Simulation summary

Q: What does DFT (LDA) give for the (100) surface of HfTiGeSi3 (C2) (4.3 Å film)?
A: The mean distance to the nearest neighbour is 2.480 Å, the distance between the film's outermost nuclei is 2.388 Å and the shortest distance between two atoms is 2.405 Å.

Task: estimate the DFT (PBE) result for a vanadium-on-Cr substitution in a sheet of GeCrTe3 (1 in 6).
Answer: electron affinity 4.96 eV

Task: estimate the DFT (PBE) result for a free-standing 2D crystal of Zn6P3ICl2 (remark: doubtful).
Answer: ionization potential 3.88 eV

Task: estimate the HSE06@PBE result for the (11-20) surface of ilmenite-type MgGeO3 (R-3) (7.4 Å film).
Answer: electron affinity 3.86 eV

Task: estimate the PET-OMat-S (machine-learned potential) result for Ta substituting for Ti (site 1 of 3) in TiSiC2 (P3m1) (1 in 9).
Answer: substitution energy 0.07 eV

Q: What does r²SCAN+D3(BJ) give for the neutral S self-interstitial (S_{i}) in W2S2SeTe (P3m1) (24-atom cell) (remark: doubtful: the cells may differ in a second way, such as a distortion that only some of them made, so their differences needn't come from the stated change)?
A: The largest shift of a host atom is 1.631 Å.

Task: estimate the rSCAN result for a neutral interstitial H atom (H_{i}) in NaCl-type HfC (32-atom cell, Hf-rich) (remark: doubtful: it includes the strain energy of another functional's geometry).
Answer: formation energy 0.79 eV

Task: estimate the DFT (PBE) result for the (001) TiSiGe surface (P2/c) (12.0 Å film).
Answer: work function 4.60 eV

Q: What does DFT (PBE) give for a P-on-S substitution (PS) (next to 2 Ta and 1 W) in TaW2MoS8 (Pmm2) (1 in 16)?
A: The density of states within about 0.4 eV of the Fermi level is 0.257 states/eV per atom.

Q: What does DFT (PBEsol) give for a neutral Cd-on-Au antisite (CdAu) in Li2AuCd (Fm-3m) (32-atom cell)?
A: The density of states within about 0.4 eV of the Fermi level is 0.287 states/eV per atom.

Q: What does MACE-MPA-0 (machine-learned potential) give for Hf2SnSiO8 (I-4m2)?
A: The volume is 12.3 Å³/atom.

Task: estimate the DFT (PBE) result for the (10-10) hexagonal close-packed Al surface (7.4 Å film) (remark: doubtful: it includes the strain energy of another functional's geometry).
Answer: surface energy 0.80 J/m2
Experimentally, Al (Fm-3m) has a mean surface energy of 1.1 J/m² (300 K, approximate).

Q: What does DFT (PBEsol) give for the (010) SnS surface (Pnma) (8.0 Å film)?
A: The surface energy is 0.43 J/m2.

Q: What does DFT (PBEsol) give for a Sn-on-Sb substitution (SnSb) in a sheet of ScSbSeTe2 (1 in 7) (remark: doubtful)?
A: The work function is 5.02 eV.

Q: What does DFT (r2SCAN) give for a neutral O-site vacancy (VO) (site 1 of 2) in ordered Ga1.5Al0.5O3 (R3) (40-atom cell)?
A: The mean outward shift of the defect site's first shell of neighbours is -0.067 Å and the largest shift of a host atom is 0.468 Å.

Q: What does DFT (PBEsol) give for ordered Cs0.5Li0.5Cl (P4/nmm)?
A: The formation energy is -1.95 eV/atom.